compound & space group & case & functional & remark & surface energy [J/m2] & lab value \\
\hline
WTa & P4/nmm & (102) slab & r²SCAN & - & 3.07 & - \\
CuAu-ordered AlCuSe$_2$ & P$\bar{4}$m2 & (001) slab & r²SCAN & - & 0.35 & - \\
SnGeO4 & Cmmm & (100) surface & r²SCAN & - & 1.32 & - \\
sillenite Bi$_{12}$SiO$_{20}$ & - & (110) slab & r²SCAN & - & 0.56 & - \\
Ga$_2$MgGeN$_4$ & I$\bar{4}$2m & (110) slab & r²SCAN & - & 1.99 & - \\
TlGe$_2$PTe$_4$ & R3m & (01$\bar{1}$5) slab & r²SCAN & - & 0.19 & - \\
ReRb$_3$O$_5$ & P2$_1$2$_1$2$_1$ & (100) slab & r²SCAN & - & 0.23 & - \\
CsI2Cl5 & P-1 & (01-2) surface & r²SCAN+rVV10 & - & 0.19 & - \\
GaBeAsTe & P3m1 & (11$\bar{2}$1) slab & r²SCAN & may be polar & 0.69 & - \\
Mn$_2$GeN$_3$ & Cmc2$_1$ & (100) slab & r²SCAN & - & 1.66 & - \\
Zn$_2$P$_2$Se$_6$ & R$\bar{3}$ & (0001) slab & r²SCAN+rVV10 & - & 0.14 & - \\
Gd2Mn2Ni5Cu3 & Cmcm & (001) surface & r²SCAN & - & 1.74 & - \\
MgPdAs & F-43m & (100) surface & PBEsol & - & 1.04 & - \\
B2O3 & I213 & (110) surface, another cut & r²SCAN & may be polar & 0.46 & B2O3 (phase not stated): mean surface energy = 0.096 J/m² (solid) \\
Al$_3$Ga$_6$Cu$_4$Ni$_2$ & P4/mmm & (110) slab, non-spin-polarized & r²SCAN & - & 1.16 & - \\
OsRuSi$_4$ & Cmce & (101) slab & r²SCAN & - & 1.71 & - \\